DFT results

Calculations on Nb<sub>2</sub>Te<sub>9</sub> in C2/c, No. 15 with r2SCAN+D3(BJ) yield an average distance from the Nb site to its 9 nearest neighbors of 2.904 Å.